Simulation summary

Ga4NbO8 (C2/m, monoclinic) by r2SCAN → shear elastic modulus 74 GPa, modulus of elasticity 192 GPa